Calculated properties

1. SrAuAs [P-6m2], +1.6% biaxial strain in the (0001) plane: DFT-PBEsol mean density of states in a window of roughly ±0.2 eV centred on E_F 0.071 states/eV per atom, strain energy 7.048 meV per atom, average in-plane stress (tensile positive) 2.933 GPa
2. CF3I [Cmce]: r2SCAN+rVV10 electron effective mass 8.84 m_e